DFT results

| Crystal | Space group | System | Method | Remark | Surface energy [J/m²] |
|---|---|---|---|---|---|
| L11 PtCu (10-10) surface | R-3m, rhombohedral | 6.3 Å slab | AM05 | doubtful: it includes the strain energy of another functional's geometry | 2.11 |
| LiAgF2 | I-42d | (110) surface, 9.2 Å film | PBEsol | doubtful: it includes the strain energy of another functional's geometry | 0.31 |